{"formula": "Sc2CoSi2(010) slab", "sg": "C2/m, no. 12", "case": "film thickness 3.9 Å", "xc": "PBEsol", "N(E) within ~0.2 eV of EF [states/eV per atom]": 1.012}
{"formula": "ZrSbSe", "sg": "C2/m, no. 12", "xc": "HISS", "N(E) within ~0.4 eV of EF [states/eV per atom]": 0.159}
{"formula": "Ti4Mo3", "case": "(10-11)-oriented film, approx. thickness: 11 Å, orientation: {433} (parent cubic basis)", "xc": "LDA", "N(E) within ~0.2 eV of EF [states/eV per atom]": 1.542}
{"formula": "RhPt2Zn4", "sg": "I4/mmm, no. 139", "case": "aluminum-on-zinc substitution, dopant: Al, 25%", "xc": "HISS", "N(E) within ~0.4 eV of EF [states/eV per atom]": 0.197}
{"formula": "Nb14VSn", "sg": "P4/mmm, no. 123", "case": "zirconium-on-niobium substitution (site 3 of 5), 1/28 substitution", "xc": "HSE06", "N(E) within ~0.4 eV of EF [states/eV per atom]": 0.917}
{"formula": "CoPt3CuNi3", "sg": "C2", "xc": "PBEsol", "remark": "doubtful: it relaxed to a cell whose proportions differ from the given one's by over 8%", "total magnetic moment per atom [Bohr magnetons per atom]": 0.6}
{"formula": "KNiAu3C6N6", "sg": "P312, no. 149", "case": "neutral carbon-site vacancy, supercell of 34 atoms", "xc": "r²SCAN+rVV10", "cell spin magnetic moment [Bohr magnetons]": 6, "max. atomic spin moment ms [Bohr magnetons]": 1.744}
{"formula": "SrFe2P4", "sg": "I4/mmm, no. 139", "case": "copper-on-iron substitution, 1/8 substitution", "xc": "PBEsol", "remark": "doubtful: the average over energy may be far from the value at the Fermi level itself, and can even change the other way", "N(E) within ~0.4 eV of EF [states/eV per atom]": 0.562}
{"formula": "MoPt4(100) slab", "sg": "I4/m, no. 87", "case": "film thickness 15.5 Å", "xc": "LDA", "N(E) within ~0.2 eV of EF [states/eV per atom]": 0.818}
{"formula": "Y4CTe2(110) slab", "sg": "C2/m, no. 12", "case": "film thickness 10.9 Å", "xc": "HSE06", "N(E) within ~0.2 eV of EF [states/eV per atom]": 0.465}
{"formula": "Hf4NbVGe4", "sg": "P4/m, no. 83", "xc": "mBEEF", "N(E) within ~0.4 eV of EF [states/eV per atom]": 0.528, "energy of mixing ΔE_mix (reference states: Hf2NbGe2 and Hf2VGe2, both in space group P4/mbm) [meV/atom]": 3.544}
{"formula": "CsAuTe(001) slab", "sg": "Pmma, no. 51", "case": "film thickness 14.5 Å", "xc": "r²SCAN+D4+SOC", "remark": "doubtful: it includes the strain energy of another functional's geometry", "γ_surf [J/m^2]": 0.1}
{"formula": "Sr4Bi2O", "sg": "P21/m", "case": "neutral Sr vacancy (site 2 of 3), 28-atom cell", "xc": "HSE06", "average outward movement of the atoms coordinating the defect site [Å]": 0.121, "largest displacement magnitude among host-lattice atoms [Å]": 0.819}
{"formula": "Zr2Co", "sg": "I4/mcm, no. 140", "case": "hafnium-on-zirconium substitution, 1/16 substitution", "xc": "PBEsol", "energy of substitution [eV]": 0.0}
{"formula": "A-site-ordered perovskite GdMn4Cu3O12", "case": "neutral gadolinium antisite on the copper site, supercell of 40 atoms", "xc": "PBEsol", "average outward movement of the atoms coordinating the defect site [Å]": 0.213, "largest displacement magnitude among host-lattice atoms [Å]": 0.216}
{"formula": "Zr3AlCN", "sg": "P-3m1, no. 164", "case": "neutral carbon-site vacancy, 36-atom supercell, elemental reference states", "xc": "r2SCAN", "defect formation enthalpy ΔHf [eV]": 2.8}
{"formula": "Pd7Ni5", "sg": "C2/m", "case": "(100) surface, 5.4 Å film", "xc": "PBEsol", "γ_surf [J/m^2]": 1.9}
{"formula": "KYIn2I6", "sg": "R3, no. 146", "case": "neutral yttrium antisite on the indium site (site 1 of 2), 30-atom supercell, elemental reference states", "xc": "r2SCAN", "defect formation enthalpy ΔHf [eV]": -0.4}
{"formula": "BaSr2AlO4F", "sg": "I4/mcm, no. 140", "case": "bismuth-on-strontium substitution, 1/8 substitution", "xc": "LDA", "remark": "doubtful: it includes the strain energy of another functional's geometry", "energy of substitution [eV]": 6.3}
{"formula": "tetragonal silver indium sulfide", "case": "iridium-on-silver substitution, 1/8 substitution", "xc": "HSE06", "theoretical E_LUMO − E_HOMO [eV]": 0.000}
{"formula": "Y2VIr2Rh", "sg": "C2/m, no. 12", "xc": "PBEsol", "formation energy per atom [eV/atom]": -0.8}
{"formula": "Hf2ZrC2N(11-20) slab", "sg": "P-3m1, no. 164", "case": "film thickness 6.5 Å", "xc": "PBEsol", "γ_surf [J/m^2]": 3.5}
{"formula": "KLiS(11-20) slab", "sg": "P63/mmc, no. 194", "case": "film thickness 4.2 Å", "xc": "PBEsol", "ionization potential (IP) [eV]": 3.6}
{"formula": "BaSrCo4O6", "sg": "C2/m, no. 12", "xc": "r2SCAN", "crystallographic density Dx [g/cm³]": 5.527, "mean NN distance [Å]": 1.983, "lattice parameter a [Å]": 7.724, "lattice parameter b [Å]": 7.596, "c-axis lattice parameter [Å]": 6.020, "β (conventional cell) [deg]": 108.7}